Task: estimate the r2SCAN+rVV10 result for a surface Si atom (bonded to 3 N, and to C of the adsorbate; 0.2 Å below the adsorbate-free surface's top heavy atom) beside intact adsorbed InMe3 on bare β-Si3N4(0001) (coverage 0.67 per nm²) (remark: the surface is metastable, as it has a lower form; partly dissociated, with a bond stretched by over 18%; at best metastable, as a reacted form is lower).
Answer: shortest Si-N bond distance 1.63 angstrom, max. Si-N bond distance 1.84 angstrom and Si–C bond length to the adsorbate 1.87 angstrom